Computed values

hexagonal Cd<sub>3</sub>Se<sub>2</sub>Te(10-10) surface [No. 186], 7.6 Å thin film by PET-MAD-S 1.6 (machine-learned potential) -> surface energy per unit area 0.3 J/m2
Ga2AlAs3 [P3m1], (11-20) surface, 10.1 Å film by r2SCAN+D3(BJ) (remark: doubtful: it includes the strain energy of another functional's geometry) -> surface energy per unit area 0.9 J/m2